First-principles data

* orthorhombic EuNiSi2 (Cmcm): r2SCAN meta-GGA mean Bader effective charge QB of Eu 1.34 e, mean Bader effective charge QB of Ni -0.80 e, mean Bader effective charge QB of Si -0.27 e